DFT results

Calculations on Bi$_{5}$PdSr$_{8}$ [I$\bar{4}$, tetragonal] with r²SCAN+rVV10 yield a calculated band-gap energy of 0.00 eV.
With r²SCAN+rVV10, we obtain for ZnBa$_{2}$Sb$_{2}$ [Ibam, orthorhombic] a calculated band-gap energy of 0.56 eV.
With DFT-HSE06, we obtain for Mg$_{2}$CaBaSi$_{2}$ [P$\bar{3}$m1, trigonal] a calculated band-gap energy of 0.00 eV.
With DFT-HSE06, we obtain for InCsSb [C2/m, monoclinic] a calculated band-gap energy of 0.58 eV.
With DFT-r2SCAN, we obtain for Ga$_{3}$ZnSc$_{5}$ [P6$_{3}$/mcm, hexagonal] a calculated band-gap energy of 0.00 eV.
With DFT-HSE06, we obtain for Nb2PtS6 [C2/m] a calculated band-gap energy of 0.00 eV.
With DFT-HSE06, we obtain for PdYBaSe$_{3}$ [P2$_{1}$/m, monoclinic] a calculated band-gap energy of 0.00 eV.
With DFT-r2SCAN, we obtain for Pt$_{4}$Rh$_{9}$Ti$_{11}$ [Cmmm, orthorhombic] a calculated band-gap energy of 0.00 eV.